Computed values

The reaction O-[C6H11]* + MoO2Cl2 → O-MoOCl2(O[C6H11])* at a full inhibitor layer of 3-hexyne (bound by hexyne + H* → C6H11*; 2.5 per nm²), less one molecule per cell, on amorphous HfO2 with 6.7 OH/nm² (1.19 nm² cell) was studied in r2SCAN+rVV10 (remark: not checked against measurements; from a constrained structure, not a true saddle; one patch of a glass that a learned potential made), where its ΔETS (vs. separated reactants) equals 0.64 eV and its activation energy from the adsorbed state equals 1.60 eV.
H2 adsorbed on methylated amorphous SiO2 (a model of SiOCH), with 2.8 Si-CH3 and 1.4 OH per nm², carrying the product of O-H* + Ru(acac)2(CO)2 → O-Ru(acac)(CO)2* + Hacac (1.45 nm² cell, gas at 10 Pa) was studied in transition-state theory on rev-vdW-DF2//r2SCAN+rVV10 (remark: not checked against measurements; one patch of a glass that a learned potential made; the slab may have a lower form), where its log10(equilibrium coverage) of the molecularly adsorbed species at 250 °C, as a fraction of sites and with reactions neglected equals -7.4.